First-principles data

Within PBEsol, the (10-11) facet of Mo-Ru compound Mo2Ru5 (R-3m) (9.3 Å film) is found to have a surface formation energy of 2.99 J/m².
Cd substituting for Zn in Ag2ZnSiS4 (Pc) (1 in 4) was studied in PBE0-1/3, where its calculated largest Eg near the Fermi energy equals 4.190 eV and its calculated HOMO-LUMO energy gap ΔEHL equals 4.190 eV. Experimentally, undoped Ag2ZnSiS4 (monoclinic, Pc) has a band gap of 3.28 eV (direct).
Within MACE-MPA-0 (machine-learned potential), copper cobalt bromide (Cu2CoBr4) (I-42m) is found to have a C44 of 13.15 GPa, a Poisson's ratio (Voigt–Reuss–Hill average) of 0.281, a longitudinal wave velocity of the polycrystalline aggregate of 2.562 km/s, an aggregate shear-wave velocity VS of 1.415 km/s and a θD^el of 157.7 K.
Within mBEEF, barium strontium niobium oxide (Ba3SrNb2O9) (P-3m1) is found to have a calculated largest Eg near the Fermi energy of 3.466 eV and a calculated HOMO-LUMO energy gap ΔEHL of 3.466 eV.
ordered Hf0.25Zr0.25Ti0.5N (P4mm) was studied in AM05, where its electronic DOS in a window of about ±0.4 eV centered on the Fermi energy equals 0.395 states/eV per atom.
Within rVV10, PtSe2Br2 (C2/m) is found to have a lowest ω_opt(Γ) (< 0 if imaginary) of 57.79 cm-1.
Within PBEsol, Cd on the In site (Cd_In) (site 3 of 6) in In3N2P (P3m1) (1 in 18) is found to have an electronic DOS in a window of about ±0.4 eV centered on the Fermi energy of 0.105 states/eV per atom.
the Pt-Au-Pd compound Pt2AuPd5 (I4/mmm) was studied in r2SCAN, where its theoretical density equals 15.15 g/cm³, its mean nearest-neighbour distance equals 2.788 Å, its unit cell dimension a equals 5.580 Å, its lattice constant c equals 7.882 Å and its avg. distance from Pd to its 12 NNs equals 2.789 Å.